Simulation summary

DFT-PBE gives NaAu3Al2 (P6/mmm) a net spin moment of 0.00 Bohr magnetons per atom.
r²SCAN+rVV10 gives Cs$_{2}$K$_{3}$AgAs$_{2}$ (C222$_{1}$, orthorhombic) an atomic volume of 37.5 A^3/atom.
r²SCAN+U gives Na3CrF6 (P21/c) a calculated density of 3.21 g/cm^3 and an E$_{hull}$ (compound itself excluded from the hull) of -40 meV per atom.
r²SCAN+rVV10 predicts that Sc$_{2}$CH$_{2}$ (P$\bar{3}$m1, trigonal) has an E$_{form}$ of -0.77 eV/atom.
r²SCAN+U predicts that Y3Mn2As2F7 (Immm) has an atomic volume of 16.5 A^3/atom.
DFT-r2SCAN gives Ti$_{4}$NbOs$_{2}$Cu (P4/mmm, tetragonal) a bulk modulus B$_{0}$ of 195 GPa.
DFT-PBE gives Cs$_{2}$HfCl$_{6}$ (Fm$\bar{3}$m, cubic) an atomic volume of 34.5 A^3/atom.
G0W0@r²SCAN predicts that BaAlSiH (P3m1, trigonal) has a calculated smallest vertical QP gap minus fundamental QP gap (G₀W₀ without e–h interaction) of 0.39 eV.
r²SCAN+rVV10 predicts that Tl$_{2}$PbTe$_{2}$ (R$\bar{3}$m, rhombohedral) has an atomic volume of 34.4 A^3/atom.
DFT-r2SCAN predicts that matlockite-type EuOCl has a calculated density of 6.33 g/cm^3, a cohesive energy E$_{c}$ of 5.00 eV/atom and a Fermi-level density of states of 0.24 per eV per atom. Experiment gives it a density of 6.42 g/cm³.
DFT-r2SCAN predicts that SrLaH$_{6}$ (R$\bar{3}$m, rhombohedral) has a calculated density of 4.20 g/cm^3, an E$_{hull}$ (compound itself excluded from the hull) of 140 meV per atom, a cohesive energy E$_{c}$ of 2.92 eV/atom and a Fermi-level density of states of 0.11 per eV per atom.
DFT-PBE gives NaNdSe$_{2}$ (R$\bar{3}$m, rhombohedral) an atomic volume of 27.9 A^3/atom.
DFT-r2SCAN predicts that Li$_{2}$MgSiO$_{4}$ (P2/c, monoclinic) has a shear modulus G of 104.1 GPa and a modulus of elasticity in tension of 250 GPa.
DFT-r2SCAN predicts that TlCa$_{2}$SbTe$_{4}$ (Cmmm, orthorhombic) has an atomic volume of 33.3 A^3/atom.
DFT-r2SCAN predicts that SrZn (Pnma) has a calculated density of 4.04 g/cm^3 and a cohesive energy E$_{c}$ of 1.83 eV/atom.
DFT-r2SCAN gives Cs$_{2}$TlFeF$_{6}$ (Fm$\bar{3}$m, cubic) a largest atomic magnetic moment of 4.01 μ_B, a magnetisation μ$_{0M}$ of 0.00 T and an energy by which FM order is favored over the best competing order of -5 meV per magnetic atom.
r²SCAN+rVV10 gives Li$_{2}$Sn$_{3}$O$_{7}$ (C2/m, monoclinic) (gap: HSE06, wavelength: 589, thickness: 500) a calculated E$_{P}$ at the smallest direct gap of 0.61 eV.
r²SCAN+U predicts that CaCo$_{2}$O$_{4}$ (P2/m, monoclinic) (no spin) has an E$_{form}$ of -1.80 eV/atom.
HSEsol predicts that ordered AgTe$_{0.5}$Se$_{0.5}$S (Cc, monoclinic) has an E$_{form}$ of -0.09 eV/atom.
r²SCAN+rVV10 gives AgMnCrO$_{5}$ (C2/c, monoclinic) an atomic volume of 11.6 A^3/atom.
DFT-r2SCAN gives Mg3Mn2FeGe3 (Pmmn) a net spin moment of 0.30 Bohr magnetons per atom.
DFT-r2SCAN predicts that B2 YbAu has an E$_{form}$ of -0.92 eV/atom.
DFT-r2SCAN predicts that Cs$_{2}$Te$_{3}$ (Cmc2$_{1}$, orthorhombic) has a high-frequency dielectric constant ε$_{∞}$ (r2SCAN) of 7.49.
DFT-r2SCAN gives CaInGa (P63/mmc) (no spin) an atomic volume of 24.5 A^3/atom.
r²SCAN+U+rVV10 predicts that rutile MnO$_{2}$ has a calculated density of 5.25 g/cm^3. In the lab, it shows a density of 5 g/cm³ (pyrolusite).
DFT-r2SCAN gives TlGdTe$_{2}$ (R$\bar{3}$m, rhombohedral) a largest atomic magnetic moment of 7.03 μ_B, a magnetisation μ$_{0M}$ of 0.00 T and an energy by which FM order is favored over the best competing order of -3 meV per magnetic atom.
PBE0 gives SrIBr (P4/nmm, tetragonal) a net spin moment of 0.00 Bohr magnetons per atom.
r²SCAN+rVV10 gives BaMnSn (P4/nmm) a net spin moment of 0.00 Bohr magnetons per atom.
DFT-r2SCAN predicts that SrNbB$_{4}$ (P6/mmm, hexagonal) (no spin) has a shear modulus G of 171 GPa and a modulus of elasticity in tension of 389 GPa.
DFT-r2SCAN gives Sc2Pt (Pnma) a bulk modulus B$_{0}$ of 97 GPa.
DFT-r2SCAN gives CaMn$_{2}$Bi$_{2}$ (P$\bar{3}$m1, trigonal) an E$_{form}$ of -0.42 eV/atom.
r²SCAN+U gives LiMnF5 (I-4) a net spin moment of 0.00 Bohr magnetons per atom.